Simulation summary

[PET-OMAD-S (machine-learned potential)] Pt3Cu4 [R3m], at 1.5 GPa: volume = 13.1 Å³ per atom
[r²SCAN] ordered Cd0.25Hg0.75Te [I-42m], +2% biaxial strain parallel to (100): energy relative to the unstrained cell = 3.028 meV/atom, mean in-plane stress, positive in tension = 0.693 GPa